Q: What does optB86b-vdW on r²SCAN geometries give for vacancy-mediated Ru diffusion in zirconium monocarbide (ZrC) in Fm-3m (C sublattice, paired with V_C, rich limits at the elemental references or the onset of spontaneous vacancy formation, other compounds not considered) (remark: the same calculation in r2SCAN missed its lab check; diffusion in real samples may be far faster)?
A: The activation energy for diffusion including vacancy formation in the zirconium-rich limit is 1.75 eV and the activation energy for diffusion including vacancy formation in the carbon-rich limit is 2.94 eV.